Simulation summary

According to r²SCAN molecular dynamics, one impact of a neutral 25 eV Ar atom on (100) surface of silicon, initially bare with p(2×2) buckled dimers, after addition of 10.2 chlorine atoms per square nanometer (incident along the normal, aimed at a point 0.1 Å from the highest atom, which is Cl, on a line that passes 0.10 Å from Cl 1.0 Å above the top and 1.68 Å from Si at the top, slab at 0 K, depths below the host's highest atom, negative above it) (remark: one trajectory, not a mean) has a projectile KE after 86.1 fs of 0.03 eV, a projectile KE after 127 fs of 0.05 eV, a projectile KE after 211 fs of 0.05 eV, a projectile KE after 295 fs of 0.07 eV, a projectile KE after 337 fs of 0.08 eV and a projectile KE after 421 fs of 0.12 eV.
At the r²SCAN molecular dynamics level, one impact of a neutral 8 eV He atom on bare W(100) (incident along the normal, on a line that passes 1.86 Å from W at the top and 1.99 Å from W at the top, slab at 0 K, depths below the host's highest atom, negative above it) (remark: one trajectory, not a mean) shows a projectile KE after 0.7 fs of 7.93 eV, a projectile KE after 4 fs of 7.78 eV, a projectile KE after 7.4 fs of 7.40 eV, a projectile KE after 10.9 fs of 6.61 eV, a projectile KE after 14.7 fs of 5.05 eV and a projectile KE after 19.3 fs of 2.78 eV.
According to r²SCAN molecular dynamics, one impact of a neutral 14.3 eV Xe atom on bare Pt(111) (incident at 45° from the normal, on a line that passes 1.69 Å from Pt at the top and 0.41 Å from Pt at the top, slab at 0 K, depths below the host's highest atom, negative above it) (remark: one trajectory, not a mean) has a projectile KE after 77.5 fs of 9.85 eV, a projectile KE after 91.4 fs of 9.42 eV, a projectile KE after 128.8 fs of 7.97 eV, a projectile KE after 165.8 fs of 8.63 eV, a projectile KE after 202.2 fs of 8.67 eV and a projectile KE after 238.6 fs of 8.62 eV.